We ran PET-OMat-S (machine-learned potential) on Ga2CuRh (I-4m2, tetragonal) and found that its formation energy is -0.37 eV per atom.
We ran PET-OMat-S (machine-learned potential) on Al2Cr3MnB4 (Cm, monoclinic) and found that its formation energy is -0.47 eV per atom.